Calculated properties

According to HSE06+SOC, Zn4TeSe3 in R3m has a undoped carriers of each sign (900 K) of 7e+15 per cm³.
At the HSE06+SOC level, Al₂CS in P4̄m2 shows a undoped carriers of each sign (600 K) of 2.6e+14 per cm³ and a undoped carriers of each sign (900 K) of 2.9e+16 per cm³.